DFT results

With DFT-PBEsol, we obtain for a single Nb atom adsorbed on graphene (remark: the same calculation in r2SCAN+rVV10 missed its lab check on barriers; assumes that the spin changes freely along the path; functionals disagree on its spin) a hopping diffusion barrier in the easiest direction of 0.587 eV. With RPBE, we obtain for a single copper adatom on Ta(110) whose surface layer is a quarter Co (remark: not checked against measurements; the slab's magnetism may be an artefact; the added element's arrangement is assumed) a hopping diffusion barrier in the easiest direction of 0.475 eV and a barrier for exchange with a surface atom of 0.817 eV.